DFT results

| formula | symmetry | system | theory | remark | result | expt. |
|---|---|---|---|---|---|---|
| ScGaAlInO$_{6}$ | R3, No. 146 | uniaxial [0001] strain of +1.5%, laterally clamped | LDA | - | min. optical phonon freq. at Γ (imag. as negative) 151.0 cm-1 | - |
| ZrTiV$_{2}$N$_{4}$ | P2/m, No. 10 | - | LDA | doubtful | volume per atom 9.4 Å³ per atom | - |
| hexagonal dinickel silicide | - | P = 6 GPa | LDA | - | computed E$_{g}$ 0.00 eV | Ni2Si (Pnma) at ambient pressure: band gap = 0 eV (metallic, no gap) |
| Sr$_{2}$ZrNbO$_{6}$ | P4/mmm, No. 123 | - | SevenNet-l3i5 (machine-learned potential) | - | bulk modulus K 160 GPa | - |
| In3Ag5O4 | C2/m | - | SevenNet-0 (machine-learned potential) | - | modulus of rigidity (Hill average) 8.67 GPa; Young's modulus (Voigt–Reuss–Hill average) 24.46 GPa; Poisson's ratio (Hill) 0.411; longitudinal sound speed in the polycrystalline material 2.929 km/s; transverse acoustic velocity v$_{T}$ in polycrystalline form 1.137 km/s; θ$_{D}$ from elastic constants 142.4 K | - |
| wurtz-stannite Li$_{2}$CdSnS$_{4}$ | - | - | r2SCAN | without LO-TO splitting | highest-frequency Γ mode without LO–TO splitting 396 cm-1 | - |
| L12 TaCo$_{3}$ | Pm$\bar{3}$m, No. 221 | P = 5 GPa | PBEsol | doubtful | Fermi-level density of states 0.852 states/eV per atom | - |
| Sn$_{2}$SO$_{5}$ | C2/m, No. 12 | - | PBEsol | - | formation energy per atom -1.44 eV atom⁻¹ | - |
| Ni | I4/mmm | - | PBE | - | θ$_{D}$ from elastic constants 444.9 K | Ni (phase not stated): Debye temperature = 450 K (low temperature limit) |
| FeNi | R$\bar{3}$m, No. 166 | - | PBEsol | - | formation energy per atom 0.01 eV atom⁻¹ | - |
| Fe$_{3}$CoNi | R3m, No. 160 | P = 1.5 GPa | PBEsol | doubtful | total magnetic moment per atom 1.60 μ_B/atom | - |
| Pd8GeSi7 | Cm | - | SevenNet-0 (machine-learned potential) | doubtful: it relaxed to a cell whose proportions differ from the given one's by over 8% | bulk modulus K 129 GPa | - |
| BaBPF$_{10}$ | P$\bar{6}$2m, No. 189 | +0.5% equibiaxial strain in (0001) | PBE | doubtful | hole effective mass (harmonic mean over directions) 7.613 m_0 | - |
| LuAlZr$_{2}$O$_{7}$ | Imma, No. 74 | - | MACE-MPA-0 (machine-learned potential) | - | min. optical phonon freq. at Γ (imag. as negative) -353.1 cm-1 | - |
| Mo$_{4}$N$_{3}$ | I4/mmm, No. 139 | - | WC | - | DOS within ~0.2 eV of E$_{F}$ 0.882 states/eV per atom | - |
| Sr3TiMoO7 | I4mm | - | PBE | - | volume per atom 13.4 Å³ per atom | - |
| CaMnF4 | I4/mcm | - | r2SCAN | - | largest single-site spin moment (m$_{max}$) 4.218 Bohr magnetons | - |
| HfWO$_{4}$ | Cmmm, No. 65 | [001] axis strained uniaxially by -2% | r2SCAN | - | longest center-to-vertex distance in the W coordination polyhedron 2.059 Å; mean transverse normal strain 0.742 % | - |
| Au$_{7}$Cu | C2/m, No. 12 | - | PBE+D3 | doubtful: the k-mesh, or the interpolation on it, may be too coarse | DOS within ~0.2 eV of E$_{F}$ 0.260 states/eV per atom | - |
| InAlPAs | R3m, No. 160 | - | r2SCAN | - | volume per atom 24.2 Å³ per atom | - |
| scandium(III) oxide | R$\bar{3}$c, No. 167 | - | PBE | - | bulk modulus K 174 GPa | Sc2O3 (Ia-3): bulk modulus = 154 GPa |
| Ag2Mn2Si2O7 | Ama2 | - | PBE+U | - | computed k-mesh bandgap (can be wider than the actual bandgap, values under 0.1 eV given as 0) 1.33 eV | - |
| elemental selenium | Pmma, No. 51 | +0.75% equibiaxial strain in (010) | PBEsol | - | longest center-to-vertex distance in the Se coordination polyhedron 3.051 Å; relative change in the (010) interplanar spacing -0.196 % | - |
| AgAuS | Cmcm, No. 63 | - | HSE06 | - | computed E$_{g}$ 0.83 eV | - |